Simulation summary

formula	case	method	remark	optical effective mass of the electrons [m_e]	unscreened plasma energy [eV]
2H-CdS (P6₃mc) doped with In at 6.25% of the Cd sites (1.2×10²¹ In per cm³)	periodic array of neutral dopants, at the undoped r2SCAN+rVV10 lattice, no spin-orbit coupling	r²SCAN	the same calculation in HSE06 missed its lab check; the mass is rough, as the band is strongly mixed	0.538	1.79